DFT results

PBEsol against the same mixture relaxed again predicts that Li$_3$Ni$_4$Ge$_2$ (P$\bar{3}$m1, no. 164) (compare: mixture) has an E(compound) − E(competing-phase mixture) in PBEsol of 12 meV per atom.
r2SCAN+rVV10 predicts that a (110) slab of Y$_4$Mg$_3$Zn (P4/mmm, no. 123) has a specific surface energy of 1.14 J m⁻².